Simulation summary

We ran DFT (PBEsol) on As4SiSnZn2 (I-42m, no. 121) ((001) in-plane biaxial strain of +1.6%) and found that its V/N is 23.4 Å3/atom.